DFT results

With DFT (PBEsol), we obtain for monoclinic Nb6CN5 [P2/m] an E_f of -1.12 eV per atom.
Calculations on orthorhombic AlYO3 [Imma] with SevenNet-0 (machine-learned potential) (remark: without LO-TO splitting) yield a top zone-centre optical mode of 735 cm^-1.
Calculations on NbMoSe2Te2 [P-6m2] with r2SCAN+rVV10 yield a mean density of states in a window of roughly ±0.2 eV centred on EF of 0.576 states/eV per atom.
Calculations on a sheet of MoSe2 (+1% in-plane uniaxial strain perpendicular to the shortest lattice vector) with Stillinger-Weber (force field) (remark: without LO-TO splitting) yield a top zone-centre optical mode of 404 cm^-1.
With DFT (PBE), we obtain for orthorhombic HfSi2O6 [C222] (-2.4% (100) biaxial strain) (remark: doubtful) a harmonic average of the effective mass of holes over crystal directions of 2.382 m_0 and a total energy per atom referenced to zero strain of 9.117 meV atom⁻¹.
With SevenNet-l3i5 (machine-learned potential), we obtain for rhombohedral RuTiO3 [R-3] (remark: doubtful: it relaxed to a cell whose proportions differ from the given one's by over 8%) an average volume per atom of 10.5 A^3/atom.
Calculations on In2Ga3NAs4 [R3m] with DFT (PBEsol) yield an average volume per atom of 22.2 A^3/atom.
Calculations on trigonal Sr2SbCl [P3m1] with PET-OMat-S (machine-learned potential) (remark: without LO-TO splitting) yield a top zone-centre optical mode of 168 cm^-1.
Calculations on orthorhombic TaBiPb2O6 [Amm2] (shear strain of +2.25% between the [001] and [100] directions) with rSCAN yield a harmonic average of the effective mass of holes over crystal directions of 0.643 m_0, a total energy per atom referenced to zero strain of -0.191 meV atom⁻¹ and a shear stress σs of -0.114 GPa.
Calculations on tetragonal CoFeMn2 [P4mm] (under biaxial strain of +1.5% in the (110) plane, other dimensions fixed) with MEAM (force field) yield a total energy per atom referenced to zero strain of 6.159 meV atom⁻¹ and an average of the two in-plane principal stresses (tension taken as positive) of 5.349 GPa.
With MS2, we obtain for RuNi2 [Amm2] an average volume per atom of 11.5 A^3/atom.
With DFT-LDA, we obtain for trigonal NbMnBr6 [P-31m] (remark: doubtful) a mean density of states in a window of roughly ±0.2 eV centred on EF of 0.355 states/eV per atom and a DOS spin polarization near EF of -79.71 %.